Formula, System, Functional, Remark, Isotropic ¹⁷⁷Hf hyperfine coupling a [MHz], Axial ¹⁷⁷Hf hyperfine coupling b (A∥ = a + 2b) [MHz]
monoclinic HfO2, "F–N complex (F_{O}–N_{i}), charge +1, spin 1/2, on the O site with 3 Hf at a mean 2.08 Å, about C1 symmetry, nucleus: Hf with 7 O at 2.04 to 2.31 Å and 1 N at 2.78 Å, 2.78 Å from the atom with the most spin", PBEsol on HSE06 geometries, this charge is never the stable one; the isotropic part lacks core polarization, 1.53, 0.79